Compound; Space group; System; Functional; Result
Li1 Na1 S4 Sb1 Sc1; P2/m, #10; -; PBEsol; computed lowest direct bandgap 1.429 eV
C8H7BrO2Ru; P-1, #2; -; GW (G₀W₀@r2SCAN); computed lowest direct bandgap 4.924 eV
Ag2 Ge1 O4 Pb1; I222, #23; at 4 GPa; vdW-DF-C09; computed lowest direct bandgap 1.171 eV
sodium lithium scandium sulfide (NaLiSc2S4); P3m1, #156; -1.5% biaxial strain in the (0001) plane; PBEsol; computed lowest direct bandgap 2.148 eV
barium scandium gold telluride (BaScAuTe3); Cmcm, #63; -2.4% biaxial strain in the (001) plane, other dimensions held; revPBE0; computed lowest direct bandgap 1.725 eV
Ag1 Br2 Cl2 K2 Li1; Pmm2, #25; -; CAM-B3LYP; "computed lowest direct bandgap 7.420 eV; median of the optical transition energies 13.26 eV"
Cd3 S1 Se6 Zn4; Cm, #8; +1.5% uniaxial strain along [010]; HSE06; "computed lowest direct bandgap 1.950 eV; strain energy 0.986 meV atom⁻¹; uniaxial stress (tension positive) 0.928 GPa"
cesium rubidium copper antimonide (CsRb4CuSb2); R-3m, #166; +2.25% shear strain between [0001] and [1-100]; HSE06; "computed lowest direct bandgap 1.630 eV; strain energy -0.618 meV atom⁻¹; shear stress τ 0.037 GPa"
BaPdS2; Cmcm; -2% biaxial strain in the (001) plane; PBE0; computed lowest direct bandgap 2.331 eV
titanium tin oxide (Ti3SnO8); P2, #3; +1.5% uniaxial strain along [100], other dimensions held; HSE06; computed lowest direct bandgap 4.083 eV
Cl1 Cs1 O2; Cmcm, #63; +3% biaxial strain in the (100) plane, other dimensions held; HSE06; "computed lowest direct bandgap 4.420 eV; harmonic mean of the directional hole effective masses 2.509 m_0; strain energy 2.443 meV atom⁻¹; average of the two in-plane principal stresses (tension taken as positive) 0.711 GPa"
Mg2 O8 Si2 Sn1; C2/m, #12; on the lattice of Mg2SnGe2O8; r2SCAN; computed lowest direct bandgap 3.962 eV